First-principles data

| formula | symmetry | system | functional | remark | result | expt. |
|---|---|---|---|---|---|---|
| CdZnFe4O8 | Pmmn | - | PBE+U | - | cell volume per atom 11.9 Å³/atom | - |
| Co2InCu | Cm | - | BLYP | - | average DOS within approximately ±0.2 eV of the Fermi level 0.947 states/eV per atom; average electron speed at the Fermi level 2.367 10⁵ m/s; spin polarization ratio near the Fermi energy -53.16 %; largest single-site spin moment (m_max) 1.406 μ_B | - |
| T2-MgAl2C2 | P-3m1 | -1.6% biaxial strain in the (11-20) plane | PBEsol | doubtful | direction-averaged hole mass mh (harmonic mean) 0.626 m_0 | - |
| hexagonal close-packed elemental rhodium | - | -0.5% uniaxial strain along [0001] | PBE | - | cell parameter a 2.729 Å; lattice parameter c 4.363 Å; calculated density 12.15 g/cm³; mean nearest-neighbour (NN) spacing 2.691 Å; distance from rhodium to the closest atom in its first coordination shell 2.691 Å; d_max from Rh to its first coordination shell 2.729 Å | unstrained Rh (fcc, Fm-3m): density = 12420 kg/m³ |